r2SCAN ΔSCF run on InGaZnO4 in the amorphous state, Ga atom (neighbours O at 1.79, 1.83, 1.83 and 1.89 Å; nearest metal Ga at 3.08 Å; 3.79 Å from the defect) at interstitial H (charge +1; as a hydroxyl; nearest metals Ga at 2.4 Å, Zn at 2.5 Å, In at 2.7 Å, Ga at 2.8 Å and In at 3.1 Å) (remark: not checked against measurements; a learned potential made the glass; without the cell's charged background, about 0.2 eV higher per unit of positive charge) finished: Ga 2p BE shift vs. mean Ga BE of the defect-free film = 0.25 eV